Simulation summary

Crystal  Symmetry  Case  Theory  N(E) within ~0.2 eV of EF [states/eV per atom]  Spin polarization ratio near the Fermi energy [%]  Highest spin magnetic moment among all atomic sites [μB]
iron gold antimonide FeAuSb4  P21/c  (010)-oriented surface, 6.4 Å slab  HSE06 hybrid DFT  0.184  -31.99  1.727